Computed values

## bare Cu(111) surface, benzenethiol adsorbed, surface cell area 0.88 nm²
r²SCAN+rVV10 results
shortest distance from the molecule's S to the surface's Cu: 2.39 Å
net Bader charge of the adsorbed molecule: 0.06 e